{"compound": "InGa3SeS3", "space_group": "P3m1, #156", "system": "iodine dopant on a selenium site (ISe), 1 of 4 replaced", "method": "PBE+D3(BJ)", "unit cell dimension a [Å]": 3.730, "unit cell dimension c [Å]": 15.94, "mean distance between the dopant and its 3 nearest neighbours [Å]": 2.813, "relative variation of the volume per atom [%]": 1.882}